DFT results

hexagonal Mn<sub>8</sub>SmDyC<sub>2</sub> in #191
functional: DFT (PBE)
energy of formation: -0.02 eV/atom

MoSeTe, sheet
functional: MS2
remark: doubtful: it includes the strain energy of another functional's geometry
energy of formation: -0.39 eV/atom

InGa3O6 in R3
functional: SevenNet-l3i5+D3(BJ) (machine-learned potential)
energy of formation: -1.82 eV/atom

tetragonal ZnMg<sub>3</sub>Se<sub>4</sub> in #123
functional: MACE-MPA-0 (machine-learned potential)
energy of formation: -1.04 eV/atom

orthorhombic NbMoS<sub>4</sub> in #65
functional: DFT (r2SCAN)
energy of formation: -0.81 eV/atom

3R-GaSe
functional: DFT (r2SCAN)
remark: doubtful: it includes the strain energy of another functional's geometry
energy of formation: -0.69 eV/atom
measured: GaSe (phase not stated): formation enthalpy -146.4 kJ/mol (298 K)

orthorhombic Zn<sub>2</sub>Pb<sub>2</sub>SeTe<sub>3</sub> in #47
functional: DFT (PBEsol)
energy of formation: -0.20 eV/atom

24R-SiC
functional: SevenNet-0 (machine-learned potential)
energy of formation: -0.28 eV/atom
measured: SiC (phase not stated): formation enthalpy -65.3 kJ/mol (298 K, marked uncertain)

monoclinic Mn<sub>3</sub>NiTe<sub>4</sub> in #12
functional: MACE-MPA-0 (machine-learned potential)
energy of formation: -0.14 eV/atom

Zr2Se3Te in P3m1
functional: PBE+D3(BJ)
energy of formation: -1.10 eV/atom

rhombohedral Hg<sub>5</sub>S<sub>4</sub>Se in #160
functional: DFT (r2SCAN)
remark: doubtful: it includes the strain energy of another functional's geometry
energy of formation: -0.19 eV/atom

trigonal Nb<sub>2</sub>Fe<sub>2</sub>Mn<sub>2</sub>O<sub>9</sub> in #165
functional: PBE+U
energy of formation: -2.27 eV/atom

tetragonal Ni<sub>3</sub>IrTi<sub>4</sub> in #123
functional: MACE-MPA-0 (machine-learned potential)
energy of formation: -0.49 eV/atom

monoclinic NiPt<sub>2</sub>CoGe<sub>4</sub> in #6
functional: DFT (PBEsol)
energy of formation: -0.44 eV/atom

tetragonal HfTiSr<sub>2</sub>O<sub>6</sub> in #123
functional: SevenNet-l3i5 (machine-learned potential)
energy of formation: -3.24 eV/atom

cubic Ru<sub>4</sub>Sc<sub>8</sub>Gd<sub>3</sub> in #225
functional: PBE+U
energy of formation: -0.29 eV/atom

orthorhombic Ru<sub>6</sub>YLaSi<sub>4</sub> in #47
functional: DFT (PBEsol)
energy of formation: -0.67 eV/atom

trigonal Ge<sub>2</sub>Ga<sub>2</sub>Se<sub>5</sub> in #164
functional: rev-vdW-DF2
energy of formation: -0.35 eV/atom

monoclinic Zn<sub>2</sub>Mg<sub>2</sub>SSe<sub>3</sub> in #6
functional: DFT (PBEsol)
energy of formation: -0.98 eV/atom

monoclinic SnCo<sub>3</sub>V<sub>3</sub>GeSi<sub>2</sub> in #6
functional: DFT (r2SCAN)
remark: doubtful: it includes the strain energy of another functional's geometry
energy of formation: -0.21 eV/atom

anhydrite-type NaO<sub>4</sub>Cl
functional: DFT (PBEsol)
energy of formation: -0.69 eV/atom
measured: formation enthalpy -383 kJ/mol, or -0.662 eV/atom (298 K)

rhombohedral AlSc<sub>3</sub>O<sub>6</sub> in #146
functional: optB86b-vdW
remark: doubtful: it includes the strain energy of another functional's geometry
energy of formation: -3.62 eV/atom

Sr2ZrTiO6 in P4/mmm
functional: DFT (PBEsol)
remark: doubtful: it includes the strain energy of another functional's geometry
energy of formation: -3.27 eV/atom

rhombohedral Mg<sub>2</sub>RbBO<sub>3</sub>F<sub>2</sub> in #155
functional: DFT (PBE)
energy of formation: -2.81 eV/atom

trigonal SnZnN<sub>2</sub> in #156
functional: DFT (PBE)
remark: doubtful: it includes the strain energy of another functional's geometry
energy of formation: 0.17 eV/atom

trigonal Sc<sub>5</sub>BN<sub>6</sub> in #156
functional: rev-vdW-DF2
remark: doubtful: it includes the strain energy of another functional's geometry
energy of formation: -1.49 eV/atom

monoclinic Al<sub>5</sub>Ga<sub>3</sub>Sr<sub>2</sub> in #3
functional: DFT (LDA)
remark: doubtful: it includes the strain energy of another functional's geometry
energy of formation: -0.35 eV/atom

tetragonal TiZrCa<sub>2</sub>O<sub>6</sub> in #123
functional: DFT (PBE)
energy of formation: -3.09 eV/atom

tetragonal Zr<sub>2</sub>Ba<sub>2</sub>N<sub>3</sub>F<sub>3</sub> in #115
functional: PET-MAD-S 1.6+D3(BJ) (machine-learned potential)
energy of formation: -2.62 eV/atom

rhombohedral MoRuN<sub>2</sub> in #166
functional: DFT (PBE)
energy of formation: 0.37 eV/atom

orthorhombic Mo<sub>2</sub>Ti<sub>2</sub>Ge<sub>3</sub>Si<sub>5</sub> in #38
functional: DFT (r2SCAN)
energy of formation: -0.29 eV/atom

cubic Co<sub>2</sub>Sr in #227
functional: DFT (PBEsol)
energy of formation: 0.39 eV/atom